Simulation summary

[rev-vdW-DF2] 2H-MoS2 (monolayer, free-standing), defect: NH3_S (remark: the same atoms are lower as another defect; not checked against measurements): formation energy when neutral (from N2 gas, H2 gas and α-S) = 1.79 eV